Within hybrid DFT (HSE06), Sn$_{2}$HfSrO$_{6}$ (F$\bar{4}$3m, #216) is found to have a calculated band gap of 3.91 eV. Al$_{8}$Ga$_{4}$PtAgLa$_{2}$ (I4/mmm, #139) was studied in AM05, where its calculated band gap equals 0.00 eV. Within GW (G₀W₀@HSE06), In$_{2}$O$_{2}$ClBr (Pmm2, #25) is found to have a calculated smallest direct gap of 4.820 eV. Within N12, TaNb2Mo3 (I4/mmm) (I4/mmm order with 56% unlike pairs) is found to have a density of states within about 0.4 eV of the Fermi level of 0.754 states/eV per atom. Within hybrid DFT (HSE06), TiLi$_{2}$MgS$_{4}$ (I$\bar{4}$2m, #121) is found to have a mean electron effective mass of 1.14 electron masses. Mg2Zn2CdSe4Te (Cm) (Cm order with 47% unlike pairs) was studied in PET-OMAD-S (machine-learned potential), where its formation energy equals -0.76 eV per atom. Within vdW-DF-C09, Ti$_{2}$ZrSnO$_{8}$ (P422, #89) is found to have a calculated smallest direct gap of 1.165 eV. Within PET-OMAD-S (machine-learned potential), Al$_{3}$GaSbAs$_{3}$ (P3m1, #156) is found to have a bulk modulus of 60 GPa. Within MACE-MPA-0 (machine-learned potential), Ni$_{2}$PdSi$_{4}$ (R$\bar{3}$m, #166) is found to have a shear modulus (Hill average) of 57.06 GPa, a Young's modulus (Hill average) of 152.8 GPa, an elastic constant C11 of 214.2 GPa, an elastic constant C12 of 141.8 GPa, an elastic constant C13 of 102.8 GPa and an elastic constant C33 of 300.4 GPa. Within DFT (PBEsol), Co$_{7}$Ni$_{3}$ (C2/m, #12) is found to have a net magnetic moment of 1.32 μB per atom. Within PET-OMat-S (machine-learned potential), Pt3Cu4Sn (C2/m) is found to have a volume of 14.5 Å³ per atom. SbSc$_{3}$Se$_{6}$ (P2$_{1}$/m, #11) was studied in evGW@r2SCAN, where its calculated smallest direct gap equals 2.044 eV. Al$_{4}$Ag$_{2}$PtCo (P4mm, #99) was studied in DFT (PBEsol), where its lowest optical phonon at the zone centre (negative if imaginary) equals 48.39 cm⁻¹. Ru$_{2}$TaZr (P4/mmm, #123) was studied in SCAN+rVV10, where its volume equals 16.3 Å³ per atom. Within hybrid DFT (HSE06), Zr2Mo3WO16 (P1) (-1% biaxial strain in the (001) plane) is found to have a calculated band gap of 4.43 eV. C10H10O2S2 (C2/c) (+1.5% biaxial strain in the (010) plane, other dimensions held) was studied in rVV10 (remark: doubtful), where its hole mass (harmonic mean over directions) equals 3.544 m_e. Within DFT (r2SCAN), MgBa$_{5}$Te$_{5}$S (Cm, #8) is found to have a hole mass (harmonic mean over directions) of 0.521 m_e. Within PET-OMat-S (machine-learned potential), Pt$_{3}$CrTi$_{4}$ (P4/mmm, #123) is found to have a shear modulus (Hill average) of 52.55 GPa, a Young's modulus (Hill average) of 143.3 GPa, an elastic constant C11 of 214.0 GPa, an elastic constant C12 of 141.6 GPa, an elastic constant C13 of 158.9 GPa and an elastic constant C33 of 242.1 GPa. HfTa2VC3 (R3m) was studied in DFT (r2SCAN), where its volume equals 12.1 Å³ per atom. In$_{2}$Au$_{3}$Ag$_{3}$ (C2, #5) (+1% biaxial strain in the (001) plane) was studied in DFT (r2SCAN), where its mean in-plane stress, positive in tension equals 0.756 GPa. Within r2SCAN+D4, Sb$_{4}$TeSe$_{3}$I$_{4}$ (P3m1, #156) is found to have a volume of 34.2 Å³ per atom. Ni$_{3}$Co$_{2}$Fe$_{3}$Mn$_{2}$ (P4/mmm, #123) was studied in DFT (r2SCAN), where its density of states within about 0.2 eV of the Fermi level equals 0.733 states/eV per atom, its spin polarisation near the Fermi level equals -39.14 % and its largest spin moment on one atom equals 3.134 μB. Within EAM (force field), Cu$_{4}$Ni (P4$_{2}$/m, #84) is found to have a volume of 11.7 Å³ per atom. MgVSbO6 (Cm) was studied in hybrid DFT (HSE06) (remark: doubtful), where its hole mass (harmonic mean over directions) equals 4.765 m_e.